- rhombohedral LiTbS₂ (#166): DFT (r2SCAN) formation energy per atom -2.13 eV/atom
- Heusler Fe₂VSi: DFT (r2SCAN) density 7.11 g/cm³, E_hull (compound itself excluded from the hull) -22 meV/atom, cohesive energy 5.03 eV/atom, total DOS at the Fermi energy 0.36 per eV per atom
- LaPd2Al3 (Cmcm): DFT (r2SCAN) total magnetic moment per atom 0.00 Bohr magnetons per atom
- tetragonal SrFe₂Sb₂ (#139): DFT (r2SCAN) calculated electronic band gap 0.00 eV
- tetragonal Na₂PbCl₄ (#139): r2SCAN+rVV10 formation energy per atom -1.79 eV/atom
- rhombohedral RbCrO₂ (#166): DFT (r2SCAN) maximum atomic magnetic moment μ_max 2.51 μ_B, Js 0.67 T, energy by which FM order is favored over the best competing order 0.0 meV per magnetic atom
- hexagonal MnPO₃F (#186), gap: HSE06, wavelength: 589, thickness: 500: an independent-particle absorption spectrum (r2SCAN+rVV10, shifted to HSE06's gap) calculated blueshift of the optical absorption onset from the electronic band gap 0.05 eV, refractive index at a wavelength of 589 nm 1.63, birefringence Δn at 589 nm 0.002
- Cd3TeO6 (P21/c): r2SCAN+rVV10 average volume per atom 12.4 Å³/atom
- triclinic Li₅CuO₄ (#2), no spin: DFT (r2SCAN) calculated electronic band gap 1.09 eV
- rhombohedral CsGeBr3 (R3m): DFT (r2SCAN) formation energy per atom -1.24 eV/atom
- tetragonal PaCo₂Be₂ (#139): DFT (r2SCAN) formation energy per atom -0.18 eV/atom
- cubic Os₂ZrSn (#225): DFT (r2SCAN) average volume per atom 17.0 Å³/atom
- trigonal Eu(OH)Cl (#156): r2SCAN+rVV10 average volume per atom 17.3 Å³/atom
- Ag3Mg8Al3S14 (P21): HSEsol total magnetic moment per atom 0.00 Bohr magnetons per atom
- LuOBr (P4/nmm): DFT (PBE) density 6.62 g/cm³, E_hull (compound itself excluded from the hull) 13 meV/atom, cohesive energy 5.71 eV/atom
- V9O10 (P-1): r2SCAN+U formation energy per atom -2.22 eV/atom
- monoclinic RbFe₂TaS₄ (#8): r2SCAN+rVV10 maximum atomic magnetic moment μ_max 2.81 μ_B, Js 0.00 T, energy by which FM order is favored over the best competing order -27 meV per magnetic atom
- tetragonal TaW₃ (#123): DFT (PBE) average volume per atom 16.6 Å³/atom
- hexagonal Zr₅Ti (#189): DFT (r2SCAN) total magnetic moment per atom 0.00 Bohr magnetons per atom
- hexagonal Ti₃VNi₃ (#187): DFT (r2SCAN) formation energy per atom -0.27 eV/atom
- tetragonal Ba₃TiO₅ (#140): hybrid DFT (HSE06) calculated min. direct gap 4.17 eV
- tetragonal Fe₂Co (#139), double counting: fixed, kelvin: 1200: PBEsol+DMFT at 1200 K with a fixed double counting, paramagnetic band gap of the paramagnetic state from DMFT 0.0 eV, DMFT long-time local moment along one axis in the paramagnetic state, maximum over sites 2.1 μ_B, largest DMFT instantaneous on-site magnetic moment (z component) 2.45 μ_B
- monoclinic Te₃O₈ (#5): hybrid DFT (HSE06) calculated electronic band gap 2.91 eV
- Co7Ni (Im-3m): DFT (r2SCAN) formation energy per atom 0.01 eV/atom